According to PBEsol, Sb replacing Si at the coincidence heterointerface of the tetragonal polymorph of WSi2, (110) face, and the N-terminated (111) face of TiN (solute coverage 1 atom per 0.71 nm², 4:9 coincidence cell, 0.2° rotation, TiN strained 1.2% and 0.4%) (remark: not checked against measurements; an idealized interface, with no sites tried inside the TiN) has a lowest segregation energy, referenced to a substitutional site in bulk WSi2 (negative values favour segregation) of -2.00 eV.
According to r²SCAN, Sn substituting for Si at the (211) twin boundary in C11b WSi2 (substituting on the most open Si site, one solute atom per 0.85 nm²) (remark: not checked against measurements) has a ΔE_seg from a substitutional site in bulk WSi2 (negative = attractive) of -1.15 eV.